Simulation summary

crystal	space group	method	phonon free energy Fph(50 K) [meV per atom]	phonon free energy Fph(100 K) [meV per atom]	phonon free energy Fph(200 K) [meV per atom]	phonon free energy Fph(298 K) [meV per atom]	phonon free energy Fph(600 K) [meV per atom]	phonon free energy Fph(1000 K) [meV per atom]
AgNbS3	Cmcm	r²SCAN	40	36	20	-7	-129	-349
Ba3AlO4	Pnma	r²SCAN	50	46	30	4	-113	-326
CrB-type HfNi	-	r²SCAN	26	22	1	-32	-175	-425
BiNiSbO6	P42nm	r²SCAN+U	68	66	58	42	-42	-209